According to PBEsol, the (001) surface of KLiO [Cmce] (9.6 Å film) has a valence band maximum below the vacuum level of 4.07 eV.